First-principles data

r²SCAN run on Ba2PtGa (P21/m, monoclinic) finished: shear elastic modulus = 5.0 GPa, E = 14.3 GPa, Poisson ratio = 0.43, mass density = 6.87 g/cm³, bulk modulus B = 32.2 GPa, universal anisotropy index (5G_V/G_R + K_V/K_R − 6) = 11
r²SCAN run on BaY2Zn3 (P4/mmm, tetragonal) finished: shear elastic modulus = 25.7 GPa, E = 65.0 GPa, Poisson ratio = 0.27, mass density = 5.52 g/cm³, bulk modulus B = 46.2 GPa, universal anisotropy index (5G_V/G_R + K_V/K_R − 6) = 0.48